RbCo$_{3}$O$_{6}$, (010) film, slab thickness of about 13 Å, indexed in the ordered cell, Co atoms nearest the surface replaced with Rh by N12 → largest spin moment on one atom 0.522 μB
Rh3AuZn4 [Pmmm], Ni substituting for Au, 1 in 4 by GGA-PBEsol → density of states within about 0.4 eV of the Fermi level 0.426 states/eV per atom
La$_{2}$Rh$_{2}$Zn [No. 15] by BEEF-vdW (remark: doubtful: it includes the strain energy of another functional's geometry) → formation energy -0.70 eV/atom
Ti$_{4}$NiZn(110) [No. 123], 8.4 Å thick film by HSE06 → calculated band gap 0.00 eV
AuAgIn, (001) film, about 9 Å thick, with Ni for the outermost Au by GGA-PBEsol → calculated band gap 0.00 eV
LaZr$_{2}$Sn [No. 63] by AM05 (remark: doubtful: it includes the strain energy of another functional's geometry) → formation energy -0.44 eV/atom
Zr$_{2}$Pt$_{2}$TeS$_{2}$Se$_{5}$ [No. 6] by MS0 (remark: doubtful: it includes the strain energy of another functional's geometry) → formation energy -0.81 eV/atom
Cd$_{6}$S$_{4}$SeTe [No. 146], Hg substitutional on Cd (HgCd) (next to 3 S and 1 Se), sublattice concentration 1/12 by LDA (remark: doubtful: it includes the strain energy of another functional's geometry) → substitution energy 0.83 eV
MgSc$_{3}$Pd$_{12}$ [No. 123], neutral vacant Sc site (VSc) (site 2 of 2), pure-element reservoirs, 32-atom supercell by GGA-PBEsol → formation energy 5.21 eV
Y$_{4}$CoCu$_{3}$ [No. 25] by r2SCAN+rVV10 → density of states within about 0.4 eV of the Fermi level 0.798 states/eV per atom
Sr$_{3}$Cr$_{2}$O$_{8}$ [No. 5] by r²SCAN → lattice constant a 9.633 Å, lattice constant b 5.556 Å, lattice constant c 7.442 Å
Zr$_{3}$RhCo$_{2}$Ga$_{3}$, (10-10) film, slab thickness of about 12 Å, indexed in the ordered cell, Co atoms nearest the surface replaced with Mn by GGA-PBEsol → net magnetic moment 0.02 μB/atom
Hf$_{4}$AlC$_{2}$Se [No. 187], S substitutional on Se (SSe), sublattice concentration 1/4 by OFR2 → density of states within about 0.4 eV of the Fermi level 0.247 states/eV per atom
potassium nitrite(001) [No. 14], 10.1 Å thick film by LDA → ionization energy 5.08 eV
Pd$_{2}$B [No. 58], Ga substitutional on B (GaB), sublattice concentration 1/8 by r²SCAN → density of states within about 0.4 eV of the Fermi level 0.256 states/eV per atom
TiIn$_{3}$ [No. 139] by HSE06 → density of states within about 0.2 eV of the Fermi level 0.378 states/eV per atom, mean Fermi velocity 6.136 10⁵ m/s
Mg$_{4}$IrCu$_{3}$ [No. 123], neutral vacant Ir site (VIr), pure-element reservoirs, 32-atom supercell by rMS-RPBEl (remark: doubtful: it includes the strain energy of another functional's geometry) → formation energy 0.52 eV
MoSSe [Pmma], neutral S vacancy, 24-atom cell, from the pure elements by LDA (remark: doubtful: it includes the strain energy of another functional's geometry) → formation energy 3.56 eV
In$_{7}$GaAs$_{8}$ [No. 119], Zn substitutional on In (ZnIn) (site 3 of 3), sublattice concentration 1/14 by SevenNet-l3i5 (machine-learned potential) → substitution energy -0.16 eV
TiZnIn$_{2}$ [No. 123], Li substitutional on Zn (LiZn), sublattice concentration 1/8 by LDA (remark: doubtful: it includes the strain energy of another functional's geometry) → substitution energy -0.61 eV
Ca2MgRh2 [P4/mbm], (100) surface, 6.9 Å film by r²SCAN → calculated band gap 0.00 eV
Pb$_{4}$GeTe$_{5}$ [No. 12], neutral vacant Pb site (VPb) (site 2 of 2), 30-atom supercell by HSE06 → calculated widest gap near the Fermi level 1.173 eV, calculated gap between filled and empty levels 0.000 eV
Ni$_{3}$Ge$_{2}$(10$\bar{1}$1) [No. 166], 8.3 Å thick film by HSE06 → calculated band gap 0.00 eV
Mg$_{3}$Sc$_{4}$Hf(110) [No. 123], 9.1 Å thick film by optB88-vdW → density of states within about 0.2 eV of the Fermi level 1.356 states/eV per atom
Nb$_{6}$InS$_{8}$ [No. 143] by GGA-PBEsol → elastic constant C33 231.3 GPa, elastic constant C44 72.75 GPa, Poisson's ratio (Hill average) 0.251
HfCrAl$_{6}$ [No. 123], Ni substitutional on Cr (NiCr), sublattice concentration 1/4 by HSE06 → density of states within about 0.4 eV of the Fermi level 0.241 states/eV per atom, spin polarisation near the Fermi level -30.65 %, net spin moment of the cell 7.392 μB, largest spin moment on one atom 3.459 μB
Li$_{4}$OsH$_{6}$ [No. 167], Re substitutional on Os (ReOs), sublattice concentration 1/4 by r²SCAN → lattice constant a 8.188 Å, lattice constant c 10.06 Å, mean distance from the doped site to its 6 nearest neighbours 1.771 Å, change in volume per atom -0.523 %
Au$_{2}$Ag$_{2}$In [No. 160], neutral vacant Au site (VAu) (next to 9 Au and 3 In), 35-atom supercell by AM05 → density of states within about 0.4 eV of the Fermi level 0.325 states/eV per atom
Zr5Ta3Rh [Imm2] by HSE06 → formation energy -0.02 eV/atom
Sc4Zr5 [I4/mmm], (110) surface, 6.7 Å film by r2SCAN+D3(BJ)-ATM → surface energy 1.39 J/m2
CsHg$_{2}$GaTe$_{4}$ [No. 23] by GGA-PBEsol → calculated smallest direct gap 1.068 eV
spinel dimagnesium silicate, Pb substitutional on Mg (PbMg), sublattice concentration 1/8 by GGA-PBEsol → calculated widest gap near the Fermi level 1.974 eV, calculated gap between filled and empty levels 1.974 eV; vs experiment: undoped Mg2SiO4 (forsterite, Pnma): band gap 7.8 eV